First-principles data

crystal & case & theory & remark & result \\
\hline
a-InGaZnO$_4$ (cooling rate 3 K/ps) & O atom (bonded to 2 In and 2 Ga; 3.16 Å from the defect) at interstitial H (charge -1; as a hydroxyl; nearest metals Ga at 2.4 Å, Ga at 2.5 Å, Zn at 2.5 Å, Ga at 2.6 Å and In at 2.7 Å) & LAK on r2SCAN geometries & such values missed their lab check; a learned potential made the glass; metals trap two of the electrons, and in HSE06 such forms are almost never as stable as charge +1; includes a lasting rearrangement of the glass & ¹⁷O C_Q 3.25 MHz \\
SiO$_2$ (amorphous, 4.1 surface F per nm²) & reaction F* + HfCl4 → Cl* + HfFCl3, 1.45 nm² periodic slab model & r2SCAN+rVV10 & an unconfirmed saddle; one patch of a glass that a learned potential made; the slab has a lower form & d$_{TS}$(Hf–F) of the bond formed in the reaction 2.03 angstrom; d$_{TS}$(Cl–Si) of the bond formed in the reaction 2.16 angstrom; d$_{TS}$(F–Si) of the bond cleaved in the reaction 1.94 angstrom; d$_{TS}$(Hf–Cl) of the bond cleaved in the reaction 2.70 angstrom; TS imaginary frequency (lower bound) 17 1/cm \\